DFT results

We ran DFT (PBEsol) on t-phase (P42/nmc) HfO₂ with Zr dopants on 75% of cation sites filling adjacent cation planes in turn, planes normal to b in the polar phase (Zr₂₄Hf₈O₆₄ supercell, cell shape and volume relaxed to zero stress) (remark: not checked against measurements) and found that its average high-frequency dielectric constant ε∞ is 5.49.
When the gas-phase reaction ZnF2 → ZnF + F is calculated with CCSD(T)//PBE0-D3(BJ), the 298 K enthalpy of reaction is 506.2 kJ mol⁻¹.
We ran HSE06 on r2SCAN geometries on a Zn atom (bonded to 4 O; to 5 O without the defect; 2.77 Å from the defect) at interstitial H (charge +1; as a hydroxyl; nearest metals Zn at 2.3 Å, Ga at 2.5 Å, In at 2.7 Å, Zn at 2.8 Å and Ga at 3.0 Å) in amorphous oxide with a metal composition of In:Ga:Zn = 1:2:1 (remark: such values missed their lab check; a learned potential made the glass; includes a lasting rearrangement of the glass) and found that its ⁶⁷Zn quadrupole coupling C_Q (eQV_zz/h) is 34.7 MHz.
We ran ωB97X-D3(BJ) on gaseous SO2F (name: fluorodioxosulfur) and found that its Hirshfeld partial charge on sulfur is 0.55 e, its Hirshfeld net atomic charge on each oxygen is -0.23 e, its Hirshfeld partial charge on fluorine is -0.08 e, its Hirshfeld spin population ρ_spin(S) is 0.44, its spin population (Hirshfeld) of each oxygen atom is 0.23 and its Hirshfeld spin population ρ_spin(F) is 0.10.
We ran PBEsol on r2SCAN+rVV10 geometries on a free-standing (100) film of 6 cation layers cut from monoclinic (P21/c) HfO2 (at +1.5% biaxial strain, bare) (remark: not checked against measurements) and found that its surface energy (mean of both faces, relative to the equally strained crystal) is 1.76 J/m², its E − E_bulk(monoclinic P21/c, unstrained) is 530.2 meV per cation, its total energy of the uncleaved crystal at matching strain relative to that of undeformed monoclinic bulk (space group P21/c) is 17.3 meV per cation and its magnitude of the vacuum-level step across the film is 0.00 eV.
We ran transition-state theory on ωB97M-V//r2SCAN+rVV10 on the reaction [C4H7O2]* + Hf(NMe2)4 → NMe2* + [C4H7O2]Hf(NMe2)3 (Hf(NMe2)4 = tetrakis(dimethylamido)hafnium) at a full inhibitor layer of butanoic acid (bound by nPrCOOH + OH* → C4H7O2* + H2O; 3.4 per nm²) on amorphous SiO₂ with 4.1×10¹⁴ OH/cm² (in-plane cell area 1.45 nm², pressure of the gas 10 Pa) (remark: not checked against measurements; an unconfirmed saddle; one patch of a glass that a learned potential made; the slab has a lower form; with estimated vibrations) and found that its base-10 logarithm of the unimolecular rate constant from the adsorbed state in s⁻¹ at 250 °C is -3.2.
We ran RPBE on a 5-atom Ir cluster on bare IrO2(110) (unreacted with the surface) (remark: the same calculation in r2SCAN+rVV10 missed its lab check; the thin slab distorts) and found that its energy of the heaped or upright form less the flat-lying form is -1.24 eV.
When Si at the coincidence interface of Cu(111) with two sheets of graphene (one solute atom per 0.66 nm², matched at 12:13 surface cells, rotated by 16.1°, graphene strained by -1.5% and -1.5%) is calculated with rev-vdW-DF2 (remark: the same calculation in r2SCAN missed its lab check; an idealized interface, with no sites tried inside the graphene), the Rice–Wang ΔW_sep per solute atom (solute on the graphene fracture surface, < 0 if embrittling) is 4.54 eV.
We ran a collision-limit estimate on r2SCAN-D4//PBE0-D3(BJ) on the gas-phase reaction MoO2(iPr-amd)2 → MoO2(iPr-amd) + iPr-amd (iPr-amd: N,N'-diisopropylacetamidinato) (remark: not checked against measurements) and found that its upper-limit estimate of log10(k∞ / s⁻¹) at T = 200 °C is -7.8, its upper-limit estimate of log10(k∞ / s⁻¹) at T = 300 °C is -2.5 and its upper-limit estimate of log10(k∞ / s⁻¹) at T = 400 °C is 1.2.
When the reaction TaCl4* → TaCl3* + Cl* on Si-terminated TaSi2(10-12) is calculated with harmonic transition-state theory on rev-vdW-DF2 (remark: this method missed its lab check on barriers; the surface itself rearranges), the 300 °C reverse rate constant per site at unit coverages, log10(k/s⁻¹) is 6.2.
We ran r2SCAN+rVV10 on Al(NMe2)3 adsorbed on hydroxylated α-Al2O3(0001), with 15.3 bridging OH per nm² (0.73 intact molecules per nm²) (remark: not checked against measurements; counts from the monomer, though the vapour can be largely dimers) and found that its E_slab+ads − E_slab − E_ads,free is -1.91 eV.
We ran transition-state theory on rev-vdW-DF2//r2SCAN+rVV10 on the reaction [I]* + HfCp(NMe2)3 → NMe2* + [I]Hf(C5H5)(NMe2)2 (HfCp(NMe2)3 = (cyclopentadienyl)tris(dimethylamido)hafnium) at a full inhibitor layer of iodoethane (bound by EtI → C2H5* + I*; 2.7 per nm²) on clean copper (111) surface (in-plane cell area 1.48 nm², pressure of the gas 10 Pa) (remark: not checked against measurements; from a constrained structure, not a true saddle; with estimated vibrations) and found that its log10 of the net rate per site in s⁻¹ at 150 °C, ignoring competing reactions is -18.2, its log10 of the net rate per site in s⁻¹ at 250 °C, ignoring competing reactions is -15.2 and its log10 of the net rate per site in s⁻¹ at 350 °C, ignoring competing reactions is -13.2.